Hf2CoRhSb2 (hafnium cobalt rhodium antimonide) [Pm, #6]
functional: r2SCAN shifted to the HSE06 gap
refractive index n (λ → ∞): 3.89
clamped-ion dielectric permittivity ε(∞): 15.1
589 nm refractive index: 5.13
long-wavelength birefringence: 0.015
optical anisotropy Δn (589 nm): 0.103
photon energy hν at the 1 per micron onset of direct absorption: 2.00 eV

LaPtGe2 (lanthanum platinum germanide) [Cmcm, #63]
functional: DFT (r2SCAN)
CIELAB lightness L*: 74
a* (CIELAB colour): -1
b* coordinate in CIELAB colour space: 3
C* value in CIELAB color space: 3